{"compound": "bare TiN(100)", "system": "reaction RuCpEt(CO)2 → Ru(C5H5)(CO)2* + Et* (RuCpEt(CO)2 = dicarbonyl(cyclopentadienyl)(ethyl)ruthenium) at a full inhibitor layer of butanethiol (bound by BuSH → C4H9S* + ½ H2; 5.6 per nm²), less one molecule per cell,, 1.78 nm² cell, gas at 10 Pa", "method": "transition-state theory on optB88-vdW//r2SCAN+rVV10", "remark": "not checked against measurements; from a constrained structure, not a true saddle; its electronic state is in doubt; the inhibitors move aside, over an unknown barrier; the reference layer relaxed to a lower form; with estimated vibrations", "decadic logarithm of the rate coefficient in s⁻¹ for reaction out of the adsorbed state at 250 °C": -23.8}
{"compound": "amorphous HfO₂ surface with an OH density of 6.7 nm⁻²", "system": "reaction O-H* + Hf(NO3)4 → O-Hf(NO3)3* + HNO3 at a full inhibitor layer of aniline (bound by aniline + OH* → C6H6N* + H2O; 4.2 per nm²), cell footprint 1.19 nm², gas pressure set to 10 Pa", "method": "transition-state theory on r2SCAN+rVV10", "remark": "not checked against measurements; a surface atom is drawn up, over an unknown barrier; from a constrained structure, not a true saddle; one patch of a glass that a learned potential made; the top may be a constrained point on the way into the layer; with estimated vibrations", "log10 of the net rate per site in s⁻¹ at 150 °C, for this reaction in the absence of competing ones": -24.4, "log10 of the net rate per site in s⁻¹ at 250 °C, for this reaction in the absence of competing ones": -19.4, "log10 of the net rate per site in s⁻¹ at 350 °C, for this reaction in the absence of competing ones": -16.2}
{"compound": "disordered RuO₂ layer on Ru(0001), with 3.8 OH per nm² (a model of ruthenium's native oxide)", "system": "reaction O-H* + Hf(NMe2)4 → O-Hf(NMe2)3* + HNMe2 (Hf(NMe2)4 = tetrakis(dimethylamido)hafnium) at a full inhibitor layer of bis(dimethylamino)dimethylsilane (bound by SiMe2(NMe2)2 + H* → SiC4H12N* + C2H7N; 1.9 per nm²), less one molecule per cell,, slab cell with a surface area of 1.57 nm²", "method": "r2SCAN+rVV10", "remark": "not checked against measurements; one patch of a glass that a learned potential made", "reaction energy to the fully separated products, referenced to the separated reactants [eV]": -2.44}
{"compound": "model native oxide of Mo: a-MoO₃, 4.1 OH nm⁻²", "system": "MoO2Cl2 adsorbed on a full inhibitor layer of pyridine (bound by pyridine → C5H4N* + H*; 2.0 per nm²), slab cell with a surface area of 1.46 nm²", "method": "rev-vdW-DF2//r2SCAN+rVV10", "remark": "not checked against measurements; a structure isn't fully relaxed; its electronic state is in doubt; one patch of a glass that a learned potential made", "adsorption energy of the intact molecule, negative when bound [eV]": -1.61}
{"compound": "methylated amorphous SiO₂ with 2.8 Si-CH₃/nm² and 1.4 OH/nm² (model of SiOCH)", "system": "reaction O-H* + NiCp2 → O-Ni(C5H5)* + CpH (NiCp2 = bis(cyclopentadienyl)nickel), cell footprint 1.45 nm², gas pressure set to 10 Pa", "method": "transition-state theory on optB88-vdW//r2SCAN+rVV10", "remark": "r2SCAN+rVV10 missed its lab check on sticking probabilities; its electronic state is in doubt; one patch of a glass that a learned potential made; the slab may have a lower form", "log10 of the reverse rate constant in s⁻¹ at 250 °C": 8.4}
{"compound": "clean (111) surface of copper", "system": "reaction Si(NCO)4 → Si(NCO)3* + NCO* at a full inhibitor layer of butanethiol (bound by BuSH → C4H9S* + ½ H2; 6.1 per nm²), less one molecule per cell,, cell footprint 1.48 nm², gas pressure set to 10 Pa", "method": "transition-state theory on r2SCAN+rVV10", "remark": "not checked against measurements; a higher saddle may lie on the way; from a constrained structure, not a true saddle; the product can fall back, so it assumes a further step that takes 1 s; with estimated vibrations", "log10 of the net rate per site in s⁻¹ at 150 °C, for this reaction in the absence of competing ones": -25.1, "log10 of the net rate per site in s⁻¹ at 250 °C, for this reaction in the absence of competing ones": -22.9, "log10 of the net rate per site in s⁻¹ at 350 °C, for this reaction in the absence of competing ones": -21.5}
{"compound": "clean (110) surface of tungsten", "system": "SiH3(NSi2H6) adsorbed on a full inhibitor layer of aniline (bound by aniline → C6H6N* + ½ H2; 2.7 per nm²), less one molecule per cell,, slab cell with a surface area of 1.48 nm²", "method": "r2SCAN+rVV10", "shortest Si–W distance between the molecule and the surface (Si in the molecule, W in the surface) [Å]": 2.48, "vertical distance of the precursor's Si above the undisturbed layer's highest heavy atom [Å]": -0.6, "net molecular charge in the adsorbed state (Bader partitioning) [e]": -0.93}
{"compound": "clean (0001) surface of ruthenium", "system": "reaction Ru(tmm)(CO)3 → Ru(tmm)(CO)2* + CO* (Ru(tmm)(CO)3 = tricarbonyl(trimethylenemethane)ruthenium) at a full inhibitor layer of 1,3-diisopropylimidazol-2-ylidene (bound by IiPr → C9H15N2* + ½ H2; 1.9 per nm²), cell footprint 1.57 nm², gas pressure set to 10 Pa", "method": "transition-state theory on rev-vdW-DF2//r2SCAN+rVV10", "remark": "not checked against measurements; a higher saddle may lie on the way; a spectator ligand has slipped on or left its metal; from a constrained structure, not a true saddle; the inhibitors move aside, over an unknown barrier; with estimated vibrations", "decadic logarithm of the rate coefficient in s⁻¹ for reaction out of the adsorbed state at 250 °C": -4.6}
{"compound": "(0001) surface of wurtzite CoO bearing 5.7 bridging OH groups per square nanometre, representing cobalt native oxide", "system": "reaction O-H* + HfCl4 → O-HfCl3* + HCl at a full inhibitor layer of 3-hexyne (bound by hexyne + H* → C6H11*; 2.8 per nm²), less one molecule per cell,, slab cell with a surface area of 1.40 nm²", "method": "rev-vdW-DF2//r2SCAN+rVV10", "remark": "not checked against measurements; this method nearly closes the oxide's gap", "reaction energy to the fully separated products, referenced to the separated reactants [eV]": -1.47}
{"compound": "NH₂/H-terminated Si(100)-(2×1) (one of each per dimer, all NH₂ on the same side of the dimer row)", "system": "reaction N-H* + MoOCl4 → N-MoOCl3* + HCl, slab cell with a surface area of 1.18 nm²", "method": "rev-vdW-DF2//r2SCAN+rVV10", "remark": "r2SCAN+rVV10 missed its lab check on barriers; the path was followed in a higher electronic state", "ΔETS (vs. separated reactants) [eV]": -0.70}